Calculated properties

Compound & Symmetry & Functional & Magnetic moment per atom [μB/atom] \\
\hline
CdCl2-type NiI2 & R-3m, rhombohedral & DFT (LDA) & 0.00 \\
Co3SiO5 & Pmn21, orthorhombic & PBE+U & 0.00 \\